Simulation summary

[RPBE] H sitting interstitially at the (011) twin boundary in TiSi₂ (C54 structure), boundary solute density of one atom per 1.13 nm², a, b and c assigned from shortest to longest axis (remark: not checked against measurements): E_seg at the most stable site, relative to a bulk TiSi₂ interstitial site (negative = bound) = -0.44 eV